Computed values

With r2SCAN, we obtain for paracelsian (barium aluminum silicate) a highest phonon frequency of 1129 cm-1, a highest longitudinal phonon frequency at gamma of 1129 cm-1, a mean phonon frequency of 488 cm-1, a Debye temperature of the mean phonon frequency of 937 K, a widest phonon gap of 119 cm-1 and a zero point energy of 90.8 meV/atom.

With r2SCAN, we obtain for ScRu₃C (Pm3̄m, No. 221) a highest phonon frequency of 738 cm-1, a mean phonon frequency of 269 cm-1, a Debye temperature of the mean phonon frequency of 517 K, a widest phonon gap of 191 cm-1, a zero point energy of 50.1 meV/atom and an isochoric specific heat at 298 K of 0.294 J/(g K).